Simulation summary

[r2SCAN ΔSCF on r2SCAN+rVV10 geometries] bare Ge(100) slab with p(2×2) dimer buckling, surface Ge atom (bonded to 3 Ge, and to N of the adsorbate; 0.6 Å below the adsorbate-free surface's top heavy atom; one of 2 alike) beside intact adsorbed Hf(NMe2)4, coverage 0.78 per nm² (remark: its lab check passed, but had no case like this; a 3p hole stands in for the 3d one): Ge 3d5/2 core ionization energy (relative to the vacuum level of the surface with no adsorbate, calibrated using one experimental peak) = 33.97 eV, Ge 3d5/2 relative binding energy (substrate line set to zero) = 0.17 eV, initial-state term of ΔEB(Ge 3d5/2) relative to the substrate line = 0.07 eV, final-state (screening) contribution to the Ge 3d5/2 binding energy shift from the substrate line = 0.10 eV